First-principles data

We ran r²SCAN+SOC on the V-W compound V3W5 (Im-3m) and found that its DOS within ~0.4 eV of E_F is 0.609 states/eV per atom.

We ran SOGGA11 on Ag substituting for Ti (6-fold site) in Ti4Cu2O (Fd-3m) (1 in 16) and found that its DOS within ~0.4 eV of E_F is 1.034 states/eV per atom, its cell spin magnetic moment is 0.003 μ_B and its maximum site-projected spin moment is 0.000 μ_B.

When the Rh-Pt compound Rh7Pt (Fm-3m) is calculated with HSE06, the DOS within ~0.4 eV of E_F is 0.927 states/eV per atom.

When a Pt_Ru center (next to 6 Ru and 8 Ti) in Sc-Ti-Ru compound ScTi2Ru3 (P4/mmm) (1 out of 12) is calculated with PBEsol, the DOS within ~0.4 eV of E_F is 0.323 states/eV per atom.

When the Pt-Zn-Sn compound Pt9Zn2Sn (P4/mmm) is calculated with HSE06, the DOS within ~0.4 eV of E_F is 0.539 states/eV per atom.

We ran PBEsol on the Au-Cu-In-Sn compound AuCu2InSn4 (P-3m1) and found that its DOS within ~0.4 eV of E_F is 0.412 states/eV per atom.

We ran PBEsol on a Vac_Ni⁰ center (site 2 of 3) in V-Ni compound VNi5 (Cmmm) (36 atoms/cell) and found that its DOS within ~0.4 eV of E_F is 1.119 states/eV per atom.

We ran PBEsol on Zr3Rh2PdAlIn2 (Amm2) and found that its DOS within ~0.4 eV of E_F is 0.507 states/eV per atom.

When a neutral Sb-on-Te antisite (site 2 of 3) in Sc5SbTe5 (P-1) (33-atom cell) is calculated with PBEsol, the DOS within ~0.4 eV of E_F is 0.385 states/eV per atom.

We ran PBEsol on A15 iron (Pm-3n) and found that its DOS within ~0.4 eV of E_F is 1.360 states/eV per atom, its near-E_F spin polarization is 42.06 % and its maximum site-projected spin moment is 2.133 μ_B. Measurements on Fe (γ, Fm-3m) find an ordered moment of 0.7 μB (for Fe, neutron diffraction).

We ran PBEsol on Fe substituting for Ga in B2 CoGa (Pm-3m) (1 in 16) and found that its DOS within ~0.4 eV of E_F is 0.603 states/eV per atom, its near-E_F spin polarization is 7.39 %, its cell spin magnetic moment is 7.096 μ_B and its maximum site-projected spin moment is 2.858 μ_B.

When the W-Ru-Al compound WRu6Al5 (Cmmm) is calculated with PBEsol, the DOS within ~0.4 eV of E_F is 0.536 states/eV per atom.